Simulation summary

* Ba4PtGa2 (R-3m): r2SCAN meta-GGA volumetric mass density 4.95 g/cc, formation energy with respect to competing phases 7 meV per atom, cohesion energy 3.37 eV per atom, DOS at EF 0.36 per eV per atom
* chalcopyrite ZnSiAs2 (I-42d): r2SCAN meta-GGA volumetric mass density 4.71 g/cc, formation energy with respect to competing phases -107 meV per atom, cohesion energy 3.24 eV per atom; vs measured: density 4.7 g/cm³ (chalcopyrite)